At the DFT (PBEsol) level, Ru4Ni2AlIn5 [I4/mmm, No. 139] shows a formation energy per atom of -0.08 eV/atom.
According to mBEEF, Ga2Al2P3As [R3m, No. 160] has a formation energy per atom of -0.59 eV/atom.
At the PBEsol+D3(BJ) level, K3RbMg4Bi4 [I4mm, No. 107] (remark: doubtful: it includes the strain energy of another functional's geometry) shows a formation energy per atom of -0.50 eV/atom.
At the DFT (PBEsol) level, NaGaH2 [Cmcm] shows a formation energy per atom of -0.17 eV/atom.
At the r²SCAN+SOC level, AlInAsBi [Pmm2, No. 25] shows a formation energy per atom of -0.20 eV/atom.
According to DFT (PBEsol), Ta4VN5 [P-6m2] has a formation energy per atom of -1.31 eV/atom.
At the rVV10 level, MoPt2S6 [C2/m] shows a formation energy per atom of -0.44 eV/atom.
At the vdW-DF-C09 level, CaMg4Ge3 [P4/mmm, No. 123] shows a formation energy per atom of -0.40 eV/atom.